First-principles data

Within r²SCAN on HSE06 geometries, a H interstitial defect next to a substitutional Ge impurity at the Y site (Hᵢ–Ge(Y)) in C-type Y₂O₃ (charge +1, spin 1/2, on the Y site with 6 O at a mean 2.28 Å, about C1 symmetry, nucleus: Y with 6 O at 2.22 to 2.33 Å, 3.71 Å from the atom with the most spin) (remark: this charge is never the stable one; the isotropic part lacks core polarization) is found to have an isotropic hyperfine constant a of yttrium-89 of -8.28 MHz and an axial component b of the ⁸⁹Y hyperfine tensor (where A∥ = a + 2b) of -0.78 MHz.